Computed values

Calculations on the (001) surface of SnC [Pnnm] (3.5-Å-thick slab) with GGA-PBE yield an electron affinity χ of 4.05 eV.
Calculations on the (11-20) surface of ZnInAlS4 [R3m] (9.9 Å film) with GGA-PBE yield an electron affinity χ of 4.45 eV.